DFT results

According to LAK ΔSCF on r2SCAN geometries, a Zn atom (neighbours O at 1.97, 2.00, 2.05 and 2.11 Å; nearest metal In at 2.98 Å; 1.86 Å from the defect) at an O vacancy (charge +2; the missing O was bonded to 1 In, 1 Ga and 2 Zn; nearest metals Zn at 1.9 Å, Ga at 2.4 Å, Zn at 2.5 Å, In at 2.6 Å and Ga at 3.4 Å) in non-crystalline InGaZnO4 (remark: not checked against measurements; a learned potential made the glass; includes a lasting rearrangement of the glass; without the cell's charged background, about 0.2 eV higher per unit of positive charge) has a Zn 2p core-level shift (CLS) from the mean Zn binding energy in the pristine film of 0.57 eV.